| Formula | Symmetry | System | Theory | Mean nearest-neighbor separation [angstrom] | Film thickness t from the outermost nuclear positions [angstrom] | Separation of the closest pair of atoms [angstrom] |
|---|---|---|---|---|---|---|
| Ta₄GaAlC₂ | P6̄m2, no. 187 | (112̄0) face, 7.7 Å film | r2SCAN | 2.276 | 6.186 | 2.062 |